| Compound | Symmetry | Case | Functional | Result | observed |
|---|---|---|---|---|---|
| Na$_{4}$SnS$_{4}$(001) | P$\bar{4}$2$_{1}$c | 14.0 Å slab | HSE06@PBE | calculated band gap 3.0 eV | bulk Na4SnS4 (tetragonal, second modification): band gap 3.25 eV |
| Ta$_{2}$MoCo(110) | Fm$\bar{3}$m | 4.5 Å slab | PBE | mean distance to the nearest neighbour 2.520 Å; distance between the film's outermost nuclei 2.189 Å; shortest distance between two atoms 2.496 Å | - |